r2SCAN predicts that A15 Nb₃Al(110) has a WF of 3.99 eV.

r2SCAN+rVV10 gives orthorhombic Ba₂ZnSe₃(110) (Pnma) a γ_surf of 0.63 J m-2.

r2SCAN predicts that the (001) surface of Gd7TmGa8O24 (Cm) has a γ_surf of 1.43 J m-2.

the study of doping limits (r2SCAN, against HSE06's band edges) gives orthorhombic Zn₃WN₄ (Pmn2₁) an E_C − E_F at the n-type doping limit of 0.49 eV and a p-type doping limit above the VBM of 0.93 eV.